Simulation summary

CdSSe4Zn4 (R3m) / HSE06 / me*: 0.14 mₑ
Mg6TiO8 (Fm-3m), -0.75% uniaxial strain along [001] / HSE06 / mean atomic volume: 9.9 Å3/atom
InGa2AlAs4 (I-42m) / rVV10 / lowest q = 0 optical phonon frequency ν_opt (minus sign if imaginary): 64.23 cm^-1
C2N2SnTe2 (P-1) / r2SCAN+rVV10 / lowest q = 0 optical phonon frequency ν_opt (minus sign if imaginary): 26.64 cm^-1